Computed values

Ti2CoRhCu2 in Amm2, 1 + 1 superlattice; r2SCAN; mean distance from Rh to its 10 nearest neighbours: 2.633 Å